Calculated properties

CsP$_2$ (space group P2$_1$/m) by DFT (r2SCAN) => ratio of the highest to the middle plasma frequency 8.7
SnCa$_3$N (space group Pnma) by r2SCAN+rVV10 => ratio of the highest to the middle plasma frequency 17.2
ScHfI6 (space group P-31m) by r2SCAN+rVV10 => ratio of the highest to the middle plasma frequency 10.0